Calculated properties

reaction Cu(C2H5)* + H* → Cu* + C2H6* on Al/Cu-terminated θ-CuAl2(101) | r²SCAN+rVV10//rev-vdW-DF2 (remark: the same calculation in rev-vdW-DF2 missed its lab check) | activation energy relative to the separately adsorbed reactants: 1.27 eV
amorphous GaF3 (a-GaF3), ligand transfer F* + Si(CH3)4 → CH3* + SiF(CH3)3, which hands CH3 to a top Ga atom (originally bonded to 5 F), 1.39 nm² surface cell | rev-vdW-DF2//r²SCAN+rVV10 (remark: not checked against measurements; one site of one small amorphous model) | reactant adsorption energy before reaction (negative means binding): -0.47 eV | energy of the adsorbed product state with respect to the separated reactants: -0.91 eV | reaction energy ΔE = E(separated products) − E(separated reactants), lowest-energy surface structure found: -1.33 eV
amorphous MgAl2O4 with one added Ru atom, charge state 0, averaged over the lowest-energy site in each cell | PBEsol on r²SCAN geometries (remark: not checked against measurements; a learned potential made the glass) | solution energy referenced to bulk Ru: 4.34 eV | solution energy relative to a free ruthenium atom: -3.43 eV
BN (F-43m), boron interstitial (B_{i}), charge +3, Td symmetry, atom: the defect's B, with 4 N and 6 B as neighbours | PBEsol at r²SCAN's lattice | ωE (stiffest axis, all other atoms clamped): 809 1/cm
Si–H bond cleavage in SiH2(OH)-H by F⁻ in aqueous solution, with 3 extra explicit water molecules and 1 M etchant, via an associative route | r²SCAN-D4/SMD//B3LYP-D4 (remark: this method missed its lab check) | relative Gibbs energy of the pre-reactive complex (25 °C, separated reactants as zero): 12.5 kJ mol⁻¹ | Gibbs free energy change at 25 °C from the separated reactants to transition state 1 (Si-F bond-forming step): 36.1 kJ mol⁻¹ | relative Gibbs energy of intermediate 1 (adduct, 25 °C, separated reactants = 0): 29.4 kJ mol⁻¹ | Gibbs free energy of the second intermediate (bond cleaved, new group on the central atom) relative to the separated reactants at 25 °C: 65.4 kJ mol⁻¹ | free energy of the H-transfer transition state TS3 relative to the isolated reactants at 25 °C: 75.5 kJ mol⁻¹ | Gibbs energy ΔG of the post-reactive complex relative to the reactants at infinite separation (25 °C): -56.3 kJ mol⁻¹
bare monoclinic-phase HfO2 (-111) substrate, surface Hf atom (bonded to 6 O, and to As of the adsorbate; 1.1 Å below the adsorbate-free surface's top heavy atom) beside intact adsorbed AsH3, adsorbed at an areal density of 0.76/nm² | HSE06 ΔSCF on r²SCAN+rVV10 geometries (remark: its lab check passed, but had no case like this; less sure for a transition metal in a compound) | EB(Hf 4f7/2) − EB(substrate Hf 4f7/2): 0.21 eV
fluorinated bixbyite Y2O3(111), F areal density 3.1 × 10¹⁴ cm⁻², ligand transfer F* + Al(CH3)3 → CH3* + AlF(CH3)2, which hands CH3 to a top Y atom (originally bonded to 3 O and 3 F), 1.94 nm² surface cell | rev-vdW-DF2//r²SCAN+rVV10 (remark: not checked against measurements) | ΔEr from isolated reactants to desorbed products: 0.87 eV | energy of the adsorbed product state with respect to the separated reactants: -1.62 eV | desorption energy of the product molecule: 2.49 eV
F at the [001] Σ13 (510) symmetric tilt grain boundary in bcc W, one segregated atom for every 0.77 nm² of boundary | RPBE (remark: only its sign in r2SCAN was checked against measurements; the fracture surfaces are metastable) | Δ(2γ_int) per solute atom in the Rice-Wang model, solute in the as-cleaved position (negative = embrittling): -3.33 eV
second saddle point along the reaction path for Si–O bond rupture by HF in water-solvated Si(OH)3-OSi(OH)3 (cluster model for SiO2), 4 further explicit waters, etchant at 1 mol/L, associative path; at this point: H transfer | B3LYP-D4/C-PCM | r(Si–O_leaving): 1.884 angstrom | imaginary frequency magnitude: 252 1/cm
bare AlN(10-10), band of the Al-N stretch of N bonded to Al and two C (mixed with the symmetric N-C stretch of CH3 bonded to N; one mode per cell) at the reacting site after the step SiMe3(NMe2) → SiMe3* + NMe2*, 0.9 nm² cell | PBEsol (remark: the product may have lower forms) | mean length of the bonds involved in the stretch: 1.835 angstrom
reaction Ir(C2H4)2(Cp)* → Ir(C2H4)2* + (Cp)* on Ir(111) precovered with 5.0 O per nm², surface cell area 1.61 nm² | rev-vdW-DF2 (remark: the saddle is mainly another motion than the bond's breaking) | Ir–C distance in the transition state, breaking bond: 2.16 angstrom | magnitude of the TS imaginary frequency with the slab atoms held fixed: 39 1/cm | q_Bader(ads) at the TS: 0.28 e | ZPE(TS) − ZPE(reactant state): -0.09 eV
gaseous CoF(iPr-amd), name: (N,N'-diisopropylacetamidinato)fluorocobalt | ωB97M-V//ωB97X-D3(BJ) (remark: not a one-electron transition, so may not be a spectrum's first strong band) | proportion of Co 3d character in the vertically ionised molecular orbital: 98 % | RMS radius of the orbital vacated by vertical ionization: 0.7 angstrom
ZrSiO4 (I41/amd), F on O's site, charge 0, spin 1/2, about Cs symmetry | HSE06 (remark: this charge is never the stable one) | total spin population on the F atoms: 0.06 electrons | total spin population on the O atoms: 0.18 electrons | total spin population on the Si atoms: 0.01 electrons | total spin population on the Zr atoms: 0.75 electrons
bare zinc-blende ZnS(110), Cl atom (bonded to Hf; one of 2 alike) of intact adsorbed HfCl4, adsorbed at an areal density of 0.82/nm² | r²SCAN ΔSCF on r²SCAN+rVV10 geometries (remark: not checked against measurements) | Cl 2p3/2 XPS chemical shift referenced to the Cl atom bonded to Hf in the free HfCl4 molecule: -1.94 eV | Cl 2p3/2 BE shift, initial-state part (reference: Cl bonded to Hf in gas-phase HfCl4): -0.63 eV | final-state effect on the Cl 2p3/2 core-electron binding energy shift from Cl bonded to Hf in gaseous HfCl4: -1.31 eV
non-crystalline In-Zn oxide of metal composition In:Zn = 2:1, Zn atom (bonded to 4 O; 3.67 Å from the defect) at an O vacancy holding one H (charge +1; as H on metal; the missing O was bonded to 1 In and 2 Zn; nearest metals Zn at 1.9 Å, In at 1.9 Å, Zn at 2.4 Å, In at 3.4 Å and In at 3.5 Å) | r2SCAN (remark: such values missed their lab check; a learned potential made the glass) | ⁶⁷Zn quadrupolar coupling constant C_Q: 17.5 MHz | electric field gradient asymmetry parameter: 0.87
tetragonal SrTiO3, substitutional molybdenum impurity at the titanium site (Mo_{Ti}), charge 0, spin 1, about C4h symmetry, nucleus: Mo with 6 O at 1.96 to 2.02 Å, part of the defect and with the most spin | PBEsol on HSE06 geometries (remark: some of the distortion may be the host's own) | Voronoi atomic spin population ρ: 0.878 electrons
amorphous In-Zn oxide (In:Zn = 1:1), O atom (bonded to 2 In and 2 Zn; 3.18 Å from the defect) at an O vacancy holding two H (charge +2; as one H on metal and a hydroxyl; the missing O was bonded to 3 In and 1 Zn; nearest metals Zn at 1.8 Å, In at 2.2 Å, In at 2.3 Å, In at 2.8 Å and In at 3.0 Å) | r2SCAN (remark: such values missed their lab check; a learned potential made the glass) | C_Q (e²qQ/h) of ¹⁷O: 4.61 MHz | electric field gradient asymmetry parameter: 0.22
elementary reaction Co(CH3N(CH3)CH2CHN(CH3)CH3)Cl2* → CoCl2* + CH3N(CH3)CH2CHN(CH3)CH3* on the Si termination of CoSi2(111) | harmonic transition-state theory on RPBE//rev-vdW-DF2 | log₁₀(k_−1/s⁻¹), reverse step, per site with θ = 1 for each reacting adsorbate, T = 300 °C: 9.3
Al-for-Si substitutional defect at the coincidence heterointerface between C54 TiSi2(001) and bcc Ta(110), 1 solute atom per 1.18 nm², 6:15 surface cell match, 10.7° rotation, Ta strained by 1.6% and 0.2%, a < b < c setting | PBEsol (remark: the same calculation in r2SCAN missed its lab check; an idealized interface, with no sites tried inside the Ta; the conductor would break within itself first) | effect of solute on work of separation, per solute atom, Rice-Wang (positive = cohesion-enhancing, negative = embrittling), TiSi2-side fracture surface carrying the solute: -0.04 eV
amorphous mixed oxide of indium, gallium and zinc in the atomic proportions 3:1:2, O atom (neighbours In at 2.09 Å (which has 5 O), In at 2.15 Å (7 O), Zn at 2.17 Å (5 O), In at 2.18 Å (5 O)), quenched structure 7, no defects, broadening of 1 eV, energy axis shifted so the ZnO peak matches experiment | r²SCAN with half a core hole (remark: not checked against measurements; a learned potential made the glass) | absolute height of the 1st of 2 peaks in the oxygen K-edge absorption spectrum: 1.36 Mb | σ_abs at O K-edge peak 2 of 2: 1.01 Mb
GaN in the flat-layer P6_3/mmc-type hexagonal structure (planarity imposed), with Mg on 8.33% and Si on 8.33% of cation sites, εxx = εyy = 0% referred to the wurtzite phase's (0001) plane, one SQS realization, Ga40Mg4Si4N48 | PBEsol (remark: the same calculation in HSE06 missed its lab check) | computed bandgap (counting any defect levels): 1.73 eV
tetragonal GeO2, substitutional arsenic impurity at the germanium site adjacent to a substitutional arsenic impurity at the germanium site (As_{Ge}–As_{Ge}), charge state 0 | r2SCAN (remark: such values missed their lab check) | O 1s binding-energy shift from the defect-free crystal in the initial-state approximation (average of 2 atoms 1.3 Å from the defect center): -0.15 eV | O 1s binding-energy shift from the defect-free crystal in the initial-state approximation (average of 2 atoms 2.4 Å from the defect center): 0.29 eV | O 1s binding-energy shift from the defect-free crystal in the initial-state approximation (average of 2 atoms 2.5 Å from the defect center): -0.23 eV | O 1s binding-energy shift from the defect-free crystal in the initial-state approximation (average of 2 atoms 3.1 Å from the defect center): 0.46 eV | O 1s binding-energy shift from the defect-free crystal in the initial-state approximation (average of 2 atoms 3.2 Å from the defect center): -0.16 eV | O 1s binding-energy shift from the defect-free crystal in the initial-state approximation (average of 2 atoms 3.6 Å from the defect center): 0.09 eV
MoP (P-6m2), boron at an interstitial site (B_{i}), B at the most stable site, with 3 P and 6 Mo neighbors, relative to α-rhombohedral boron | r²SCAN+rVV10 on rescaled r²SCAN geometries (remark: not checked against measurements) | solution energy without ZPE correction: 2.45 eV
the gas-phase ion-pair formation e⁻ + Pd(NH2)(acac) → Pd(NH2)⁺ + acac⁻ + e⁻, acac: acetylacetonato | B2GP-PLYP-D3(BJ)//ωB97X-D3(BJ) (remark: not checked against measurements) | 0 K thermochemical threshold energy: 8.09 eV